Simulation summary

According to r²SCAN+D3(BJ), As substituting for Te in BeTe (R-3m) (1 in 26) has a lattice constant a of 3.916 Å, a lattice constant c of 20.84 Å, a mean distance from the doped site to its 4 nearest neighbours of 2.223 Å and a change in volume per atom of -1.302 %.

According to DFT-r2SCAN, Ca₂Ge₄Ir₃Pd (P4̄m2, #115) has a lattice constant a of 4.205 Å and a lattice constant c of 10.25 Å.

According to r²SCAN+D3(BJ), titanium at the antimony position (Ti_Sb) (site 2 of 3) in hexagonal Sb₂Te (P3̄m1, #164) (substitution level 1/24) has a lattice constant a of 4.289 Å, a lattice constant c of 17.70 Å, a mean distance from the doped site to its 6 nearest neighbours of 2.863 Å and a change in volume per atom of -0.933 %.

According to DFT-r2SCAN, Ga3AlP2As2 (Pm) has a lattice constant a of 5.560 Å, a lattice constant b of 3.933 Å and a lattice constant c of 7.869 Å.

At the DFT-r2SCAN level, CdHgMg₂Se₄ (I4̄2m, #121) shows a lattice constant a of 6.074 Å and a lattice constant c of 12.01 Å.

According to DFT-r2SCAN, cobalt at the aluminum position (Co_Al) in AlCuPt₂ (P4/mmm, #123) (substitution level 1/8) has a lattice constant a of 3.967 Å, a lattice constant c of 3.491 Å, a mean distance from the doped site to its 12 nearest neighbours of 2.699 Å and a change in volume per atom of -0.119 %.

According to DFT-r2SCAN, germanium at the gallium position (Ge_Ga) (site 5 of 5) in As₄Ga₅InSb₂ (P3m1, #156) (substitution level 1/15) has a lattice constant a of 4.185 Å, a lattice constant c of 20.52 Å, a mean distance from the doped site to its 4 nearest neighbours of 2.602 Å and a change in volume per atom of 0.724 %.

At the r²SCAN+D3(BJ) level, WMo4S5Se5 (Cm) shows a lattice constant a of 15.78 Å, a lattice constant b of 3.239 Å, a lattice constant c of 11.29 Å, a density of 6.466 g/cm³, a mean distance to the nearest neighbour of 2.438 Å and a β of the conventional cell of 92.09 °.

According to DFT-r2SCAN, aluminum at the gallium position (Al_Ga) in AgCd₂GaTe₄ (I4̄2m, #121) (substitution level 1/4) has a lattice constant a of 6.469 Å, a lattice constant c of 12.60 Å, a mean distance from the doped site to its 4 nearest neighbours of 2.636 Å and a change in volume per atom of 0.021 %.

At the DFT-r2SCAN level, AlAu₂LaZn (I4̄m2, #119) shows a lattice constant a of 4.324 Å, a lattice constant c of 11.23 Å, a density of 9.894 g/cm³, a mean distance to the nearest neighbour of 2.741 Å and a shortest distance between two atoms of 2.587 Å.

According to DFT-PBEsol, bismuth at the germanium position (Bi_Ge) (site 4 of 5) in Ge₅SeSnTe₅ (P1, #1) (substitution level 1/10) has a lattice constant a of 4.177 Å, a lattice constant b of 7.267 Å, a lattice constant c of 11.44 Å, a mean distance from the doped site to its 6 nearest neighbours of 3.126 Å and a change in volume per atom of 1.720 %.

According to DFT-r2SCAN, aluminum at the lead position (Al_Pb) (site 3 of 5) in CdPb₅Se₃Te₃ (Pmm2, #25) (substitution level 1/10) has a lattice constant a of 4.407 Å, a lattice constant b of 6.219 Å, a lattice constant c of 13.24 Å, a mean distance from the doped site to its 6 nearest neighbours of 2.873 Å and a change in volume per atom of -3.331 %.

At the DFT-r2SCAN level, C₂Fe₂La (Fddd, #70) shows a lattice constant a of 5.894 Å, a lattice constant b of 8.584 Å, a lattice constant c of 9.399 Å, a density of 7.671 g/cm³, a mean distance to the nearest neighbour of 2.117 Å and a shortest distance between two atoms of 1.951 Å.

According to DFT-r2SCAN, AlC₃Y₃ (Pmma, #51) has a lattice constant a of 7.051 Å, a lattice constant b of 3.582 Å and a lattice constant c of 9.970 Å.

According to DFT-PBEsol, TaW₆ (I4/mmm, #139) has a lattice constant a of 3.167 Å and a lattice constant c of 22.22 Å.

At the DFT-r2SCAN level, ordered InP₀.₂₅Sb₀.₇₅ (Cm, #8) shows a lattice constant a of 7.833 Å, a lattice constant b of 4.525 Å, a lattice constant c of 15.03 Å, a density of 5.417 g/cm³, a mean distance to the nearest neighbour of 2.729 Å and a mean distance from In to its 4 nearest neighbours of 2.774 Å.

At the DFT-HSE06 level, silicon at the tin position (Si_Sn) in strontium stannate (Imma, #74) (25% Si substitution) shows a lattice constant a of 5.583 Å, a lattice constant b of 7.880 Å, a lattice constant c of 5.612 Å, a mean distance from the doped site to its 6 nearest neighbours of 1.850 Å and a change in volume per atom of -6.474 %.

At the DFT-r2SCAN level, Fe₂O₅Zr (Cmcm, #63) shows a lattice constant a of 3.794 Å, a lattice constant b of 10.07 Å and a lattice constant c of 10.38 Å.

According to DFT-r2SCAN, sodium at the silicon position (Na_Si) in hexagonal tantalum disilicide (5.56% Na substitution) has a lattice constant a of 4.804 Å, a lattice constant c of 6.623 Å, a mean distance from the doped site to its 14 nearest neighbours of 2.884 Å and a change in volume per atom of 2.094 %.

At the DFT-HSE06 level, S substituting for Se (next to 3 Na, 2 Sc and 1 Y) in Na2YScSe4 (P2/m) (6.25% S) shows a lattice constant a of 6.959 Å, a lattice constant b of 4.016 Å, a lattice constant c of 7.302 Å, a mean distance from the doped site to its 6 nearest neighbours of 2.859 Å and a change in volume per atom of -0.733 %.

According to DFT-r2SCAN, zinc at the aluminum position (Zn_Al) (site 4 of 4) in Al₉Nb₂Ti (Fmmm, #69) (substitution level 1/27) has a lattice constant a of 5.407 Å, a lattice constant b of 8.605 Å, a lattice constant c of 16.22 Å, a mean distance from the doped site to its 12 nearest neighbours of 2.808 Å and a change in volume per atom of -0.123 %.

According to DFT-r2SCAN, zinc at the beryllium position (Zn_Be) (11-fold site) in tetraberyllium boride (P4/nmm, #129) (6.25% Zn substitution) has a lattice constant a of 3.398 Å, a lattice constant c of 7.097 Å, a mean distance from the doped site to its 11 nearest neighbours of 2.274 Å and a change in volume per atom of 4.364 %.

At the DFT-r2SCAN level, GaTe₅Y₆ (C2/m, #12) shows a lattice constant a of 7.530 Å, a lattice constant b of 13.04 Å and a lattice constant c of 7.525 Å.

According to DFT-r2SCAN, Al₂O₅Sn (Cmcm, #63) has a lattice constant a of 3.637 Å, a lattice constant b of 9.571 Å and a lattice constant c of 10.06 Å.